Simulation summary

compound; symmetry; case; theory; remark; result
m-hafnium oxide; -; H interstitial paired with Ti incorporated on the Hf sublattice, charge +1, C1 symmetry, atom: the defect's H, with 1 O, 1 Ti and 1 Hf as neighbours; r²SCAN; -; "on-site force constant (stiffest axis, with all other atoms held) 44.9 eV/Å²; on-site force constant (middle axis, with all other atoms held) 3.33 eV/Å²; on-site force constant (softest axis, with all other atoms held) 1.19 eV/Å²; harmonic zero-point energy with H less that with D 88 meV"
isolated ruthenium adatom on the (0001) surface of titanium subjected to 1.5% tensile biaxial strain; -; -; GGA-PBEsol; the same calculation in r2SCAN+rVV10 missed its lab check on metal adatoms; adsorption energy from the free atom (negative if bound) -7.955 eV
gaseous AlMe(iBu); -; name: isobutyl(methyl)aluminium; r2SCAN-D4//ωB97X-D3(BJ); -; adiabatic ionization energy 5.86 eV
α-Al2O3; R-3c; F on O's site next to a vacancy of O, charge +1, atom: Al with 4 O at 1.85 to 2.04 Å and 1 F at 1.99 Å, 1.7 Å from the defect; r²SCAN; -; "Bader charge of Al (ground state) 1.63 e; change in the Bader charge of Al (from the perfect crystal) -0.88 e"
N-for-O substitution in amorphous In-Zn oxide with 5 In to every 1 Zn; -; averaged over sites, EF = CBM, ½N2 and ½O2 references; HISS; "a learned potential made the glass; not checked against measurements, and a related check on crystals missed; a single hole may be bound too weakly"; formation energy (charge 0) 4.79 eV
self-trapped holes (a peroxide at charge +2) in amorphous InGaZnO4 of low density (5.53 g/cm³); -; on atoms within a few Å of an O site at the top of the valence band, originally bonded to Zn at 1.89 Å, Zn at 1.91 Å, In at 2.13 Å; HSE06; "a learned potential made the glass; not checked against measurements, and a related check on crystals missed; a single hole may be bound too weakly; one site in one model"; effective correlation energy U -0.14 eV
H2 adsorbed on Si-terminated CoSi2(111) precovered with 2.0 Co(Cp) per nm²; -; in-plane cell area 1.49 nm²; r2SCAN+rVV10//rev-vdW-DF2; the same calculation in rev-vdW-DF2 missed its lab check on clean surfaces; adsorption energy (negative if bound) -0.08 eV
clean Cu(111) surface; -; "surface Cu atom (bonded to 9 Cu, and to I of the adsorbate; level with the adsorbate-free surface's top heavy atom; one of 2 alike) beside intact adsorbed EtI, 1.14 nm⁻² coverage"; PBEsol ΔSCF on r2SCAN+rVV10 geometries; its lab check passed, but had no case like this; "core-level Cu 2p3/2 binding energy (from the Fermi level, calibrated to one measured line) 932.70 eV; core-level Cu 2p3/2 binding-energy shift (relative to the substrate's own line) -0.11 eV"
otherwise hydrogen-terminated silicon (001)-(2×1) with one tin atom in the nearest equivalent top site not bonded to the reaction site; -; reaction SiH2Cl2(g) → SiH2Cl* + Cl* (dissociative adsorption) at the two atoms of one dimer (bare Si and bare Si), A = 2.36 nm² per surface cell; r2SCAN+rVV10; -; "length of the new Si-Si bond in the product 2.33 Å; length of the new Cl-Si bond in the product 2.09 Å"
wurtzite Al0.75Sc0.25N with Gd on 8.33% of the cation sites; -; stress-free, one quasi-random Al32Sc12Gd4N48 cell, single domain; r2SCAN+rVV10; not checked against measurements; "piezoelectric constant e33 2.31 C/m²; piezoelectric constant e31 -0.71 C/m²; piezoelectric constant e15 -0.32 C/m²; piezoelectric constant e31,f of a clamped film -1.99 C/m²"
intermediate in the aqueous cleavage of the Sn-O bond of Sn(OH)3-OIn(OH)2(H2O) (a cluster model of an oxide of In, Ga, Zn or Sn, such as IGZO or ITO) by HF with H3O⁺; -; "3 further explicit waters, etchant at 1 mol/L, its parts already together, a path on which the metal first binds the new group; at this point: with the bond whole and a new group other than water on the metal"; ωB97M-V/SMD//B3LYP-D4; -; "Sn-O Wiberg bond order (bond to the leaving group) 0.39; intrinsic atomic orbital charge on the central Sn 1.98 e; intrinsic atomic orbital charge on the leaving O -0.87 e; Sn-F Wiberg bond order (new bond) 0.43"
[GaF2(OH)(H2O)3] species in an aqueous medium; -; singlet octahedral complex; B3LYP-D4/C-PCM with no outer waters; -; highest harmonic wavenumber 3827 cm-1
reaction 27/2 Mo3Si(s) + Mo((CH3)3CN)2(N(CH3)2)2(g) → 7/2 Mo5Si3(s) + Si3N4(s) + 12 Mo2C(s) + 15 H2(g); -; -; optB88-vdW//rev-vdW-DF2; this method missed its lab check, putting depositions too far uphill; "electronic reaction energy -4.35 eV; reaction free energy with each gas at 1 bar (200 °C) -15.30 eV; reaction free energy with each gas at 1 bar (300 °C) -16.87 eV; reaction free energy with each gas at 1 bar (400 °C) -18.48 eV"
β-ZrF4(100) slab; -; reaction Zr(acac)3* + F* + Hacac(g) → Zr(acac)4* + HF(g) at a top Zr atom (originally bonded to 6 F), surface area of 1.54 nm² per cell; rev-vdW-DF2//r2SCAN+rVV10; "not checked against measurements; a state may be metastable; crowded by its periodic images"; reaction energy of the ligand's uptake 0.63 eV
β-Si3N4(0001) with 6.0 OH and 6.0 NH per nm², carrying the product of O-H* + MoO2(acac)2 → O-MoO2(acac)* + Hacac; -; reaction MoO2(acac)* + H2 → MoHO2* + Hacac, 1.50 nm² cell, gas at 10 Pa; transition-state theory on HSE06-D3(BJ)//r2SCAN+rVV10; "not checked against measurements; the slab has a lower form"; "Arrhenius activation energy of the reaction from the adsorbed state (250 °C) 1.20 eV; log10 of the rate constant of the reaction from the adsorbed state in s⁻¹ (250 °C) -1.9; log10 of the reverse rate constant in s⁻¹ (250 °C) 9.8; Arrhenius activation energy of desorption of the gaseous product (250 °C) 0.73 eV; log10 of the rate constant of desorption of the gaseous product in s⁻¹ (250 °C) 11.2; log10 of the reaction probability per collision (250 °C) -14.4"
reaction 2 NiCp2(g) + SiH4(g) → Ni2Si(s) + 4 CpH(g); -; -; ωB97M-V with measured sublimation enthalpies and rev-vdW-DF2's formation energy of the solid; this method missed its lab check; reaction enthalpy at 298 K -3.34 eV
gas-phase bond fission of SiOClBr yielding SiOBr + Cl; -; -; r2SCAN-D4//ωB97X-D3(BJ); not checked against measurements; bond dissociation energy at 0 K 4.17 eV
oxidative attack of aqueous H2O2, accompanied by the H3O⁺ ion, on the Ga–As bond of the Ga(OH)2(H2O)-AsH2 cluster representing GaAs; -; stepwise oxidation by 1 molar preassociated etchant with 3 added explicit waters; LC-ωPBE-D3(BJ)/SMD//B3LYP-D4; "this method missed its lab check; the change with temperature is unreliable; B3LYP-D4 and ωB97M-V disagree, so the saddle may be misplaced; the metal has fewer neighbors than in many solids, so may react far more easily than its film; the metal may hold too few waters; ωB97M-V's barriers on metals are below measured ones"; log10 of the Eyring rate per bond in s⁻¹ (80 °C, 1 mol/L of preassociated etchant) -7.2
amorphous InGaO_x (In/Ga = 1/1); -; "In atom (neighbours O at 2.11, 2.12, 2.15, 2.16, 2.21 and 2.43 Å; nearest metal Ga at 2.94 Å; 4.99 Å from the defect) at an O vacancy (charge +1; the missing O was bonded to 1 In and 2 Ga; nearest metals Ga at 1.7 Å, In at 1.9 Å, Ga at 2.6 Å, Ga at 3.3 Å and In at 3.4 Å)"; r²SCAN; "not checked against measurements; a learned potential made the glass; this method's Ga and In couplings were 30 to 70% too small in two measured radicals; the isotropic part lacks core polarization; this form is never the stable one in HSE06"; "isotropic ¹¹⁵In hyperfine coupling 48.5 MHz; principal ¹¹⁵In hyperfine value (smallest in size) 46.5 MHz; principal ¹¹⁵In hyperfine value (middle in size) 46.8 MHz; principal ¹¹⁵In hyperfine value (largest in size) 52.1 MHz"
hexagonal close-packed zirconium; -; relaxed using the r2SCAN functional; HSE06 + Boltzmann transport with a constant relaxation time; the same calculation in r2SCAN missed its lab check on Hall coefficients for a constant mean free path; "ordinary weak-field Hall coefficient at 295 K (negative if electron-like) (field along a) -2.00 ×10⁻¹⁰ m³/C; ordinary weak-field Hall coefficient at 295 K (negative if electron-like) (field along c) 1.68 ×10⁻¹⁰ m³/C; ordinary weak-field Hall coefficient at 295 K (negative if electron-like) (averaged over directions) -0.776 ×10⁻¹⁰ m³/C"
rocksalt magnesium oxide; -; Mn interstitial, best-case growth conditions for incorporation, μ_Mn = 0 eV with the elemental standard state as zero; r2SCAN with HSE06 band edges; "a lower state may be missing; not checked against measurements"; "formation energy with Fermi level at valence band top (charge +2) 1.70 eV; formation energy with Fermi level at valence band top (charge +1) 4.88 eV; formation energy with Fermi level at valence band top (charge 0) 10.46 eV; formation energy with Fermi level at valence band top (charge -1) 17.86 eV; formation energy with Fermi level in mid gap 8.15 eV"
gas-phase abstraction WH2Cp2 + Cl → WHCp2 + HCl; -; -; ωB97X-D3(BJ); -; "activation entropy at 298 K and 1 bar (from separated reactants, doublet path) -108.6 J/(mol K); zero-point contribution to the activation enthalpy (from separated reactants, doublet path) -6.5 kJ/mol"
free-standing monolayer h-BN with a four-atom hole (one N and its three neighbours) whose 6 rim atoms are O-substituted, plus one adsorbed Nb atom; -; -; rev-vdW-DF2 on r2SCAN+rVV10 geometries; "the same calculation in r2SCAN+rVV10 missed its lab check; the top is a crossing of two electronic states"; "energy relative to the free atom (at the transition state for passing through) -0.68 eV; energy relative to an adatom on the pristine sheet (at the transition state for passing through) 0.35 eV"
a free-standing (100) film of 4 cation layers cut from body-centred tetragonal (P42/mnm) GaN; -; indexed on a 5.5 × 5.5 × 3.2 Å cell, bare; r2SCAN+rVV10; "not checked against measurements; the k-mesh can miss a band edge"; electron affinity (from the bulk band edge, mean of both faces) 3.65 eV